Simulation summary

B2Se2ClF (Amm2) | r²SCAN+D3(BJ) | theoretical band gap: 2.51 eV
ordered ScSi0.5Ge0.5 (Amm2, No. 38), +1.12% shear strain between [010] and [001] | N12-SX | theoretical band gap: 0.00 eV